Calculated properties

According to optB88-vdW, ZrNbRe2 (space group P4/mmm, no. 123) (+3.38% shear strain between [100] and [001]) has an average DOS within approximately ±0.2 eV of the Fermi level of 0.623 states/eV per atom and a mean carrier speed at the Fermi energy of 5.205 10⁵ m/s.